DFT results

## ZnGaMoO$_{4}$ (R3m)
r2SCAN+U results
B$_{0}$: 191 GPa